Q: What does r²SCAN on r²SCAN+rVV10 geometries give for a surface Ru atom (bonded to 6 Al and 4 Ru, and to N and Sn of the adsorbate; 0.2 Å above the adsorbate-free surface's top heavy atom; one of 2 alike) beside intact adsorbed Sn(NMe2)4 on bare RuAl(110) (coverage 1.00 per nm²) (remark: partly dissociated, with a bond stretched by over 18%; at best metastable, as a reacted form is lower)?
A: The ground-state q_Bader(Ru) is -1.27 e and the net Bader charge of the core-ionized ruthenium atom, core-hole charge included is -1.19 e.

Task: estimate the r²SCAN on r²SCAN+rVV10 geometries result for a surface Ru atom (bonded to H and 9 Ru; 1.2 Å below the adsorbate-free surface's top heavy atom) beside reacted HBr (split into Br (on Ru) and H (on Ru)) on 0.25 ML O(hcp)/Ru(0001)-(2×2) (adsorbed at a surface density of 0.99 × 10¹⁴ per cm²) (remark: other products may be lower).
Answer: ground-state q_Bader(Ru) 0.06 e and net Bader charge of the core-ionized ruthenium atom, core-hole charge included -0.24 e